* WCo3Al2 in P4/mmm: EAM (force field) (remark: doubtful: it relaxed to a cell whose proportions differ from the given one's by over 8%) shear modulus (Hill average) 39.15 GPa, Young's modulus (Hill average) 106.1 GPa, elastic constant C11 199.7 GPa, elastic constant C12 79.70 GPa, elastic constant C13 116.5 GPa, elastic constant C33 116.7 GPa